DFT results

Formula  Case  Method  Remark  Result
an antiparallel bilayer of GaSe-type AlSe on PtSe2 in AbC BaaB stacking  sites lettered from the bottom, anions in capitals, strained to a common lattice  HSE06 on r²SCAN+rVV10 geometries  not checked against measurements  calculated energy gap 1.83 eV
α-cristobalite SiO2(101) with 4.9 single silanols per nm²  band of the Si-O stretch of OH bonded to Si (mixed with the bend of OH bonded to Si; motion of the slab's own bonds; one mode per cell) at the reacting site before the step O-MoCl3(OH)* + H2O → O-MoCl2(OH)2* + HCl (earlier: MoCl5 binds at O-H and loses Cl as HCl, then H2O replaces the grafted group's Cl with OH, releasing HCl), 1.6 nm² cell  r²SCAN+rVV10  such values missed their lab check in r2SCAN+rVV10  harmonic normal-mode frequency 915 1/cm
F occupying the oxygen site in amorphous 2:3:1 In-Ga-Zn oxide  average over sites, Fermi energy at the conduction band bottom, with respect to ½F2 and ½O2  DD-PBE0  a learned potential made the glass; not checked against measurements  ΔE_f (charge +1) -0.31 eV
one Ti atom adsorbed on a freestanding 1H-MoS2 monolayer bearing one upper-surface V_S, at 4% biaxial tension  -  HSE06+rVV10 on r²SCAN+rVV10 geometries  the same calculation in r2SCAN+rVV10 missed its lab check  binding strength at the deepest site, measured from the isolated atom (positive if bound) 5.43 eV; E_TS − E_free atom for penetration through the sheet -2.96 eV; ΔE_min (ref. adatom on pristine sheet) -2.29 eV; transition-state energy for passing through the sheet, relative to an adatom on the pristine sheet 0.18 eV